Simulation summary

PBE+SOC predicts that NbTiSi2 (Cmmm) (+1.2% (001) biaxial strain) has a density of states within about 0.2 eV of the Fermi energy of 0.515 states/eV per atom.

rev-vdW-DF2 predicts that Ge2C3 (R3m) (lattice fixed to that of Si2C3) (remark: doubtful: the k-mesh, or the interpolation on it, may be too coarse) has a density of states within about 0.2 eV of the Fermi energy of 0.174 states/eV per atom.